Simulation summary

A (11-20)-oriented surface of InCdScO4 in R3m, #160 (3.4 Å slab) was studied in DFT-LDA, where its valence band maximum below the vacuum level equals 6.32 eV. A (110)-oriented surface of antifluorite SnMg2 in Fm-3m, #225 (9.5 Å slab) was studied in DFT-LDA, where its valence band maximum below the vacuum level equals 3.92 eV. The (100) surface of Zn2SeTe in Pmn21 (8.3 Å film) was studied in GGA-PBEsol, where its valence band maximum below the vacuum level equals 5.57 eV. Within HSEsol, a (10-10)-oriented surface of 2H-SiC in P6_3mc, #186 (H-passivated thin film, t = 8.0 Å) is found to have a valence band maximum below the vacuum level of 5.63 eV. Within DFT-LDA, a (010)-oriented slab of SnBaS2 (thickness ≈ 12 Å) is found to have a valence band maximum below the vacuum level of 4.02 eV. Within GGA-PBEsol, a (11-20)-oriented surface of ordered Hg0.5Zn0.5Se in P3m1, #156 (6.2 Å slab) is found to have a valence band maximum below the vacuum level of 5.71 eV. A 2D sheet of ordered InSe0.75S0.25 was studied in PBEsol+D3(BJ) (remark: doubtful), where its valence band maximum below the vacuum level equals 6.02 eV. A (11-20)-oriented surface of Si2CGe in P3m1, #156 (6.8 Å slab) was studied in GGA-PBE, where its valence band maximum below the vacuum level equals 4.34 eV. A (100)-oriented surface of HfGeO4 in I-4m2, #119 (7.7 Å slab) was studied in GGA-PBEsol, where its valence band maximum below the vacuum level equals 6.69 eV. A sheet of BiSbTe3 in R3m (1 layer) was studied in r2SCAN+rVV10 (remark: doubtful), where its valence band maximum below the vacuum level equals 5.31 eV. The (001) surface of KF in Fm-3m (8.1 Å film) was studied in GGA-PBEsol, where its valence band maximum below the vacuum level equals 6.04 eV. In experiments on KF (Fm-3m), the ionisation energy is 10.44 eV (photoelectric threshold). A (010)-oriented surface of MgCaSi in Pnma, #62 (8.8 Å slab) was studied in HSE, where its valence band maximum below the vacuum level equals 3.45 eV.